Simulation summary

* (111) surface of cubic bixbyite In2O3, initially clean, after substitution of 2 F for each of 6.8 O atoms per nm², 1.78 nm² cell: r²SCAN+rVV10 (remark: a rebuilt layer, which a real surface needn't reach; from a provisional projection) mean F-In ICOHP for added F bonded to 2 In -3.38 eV, ICOBI_avg (F–In) for added F with 2 F–In bonds 0.33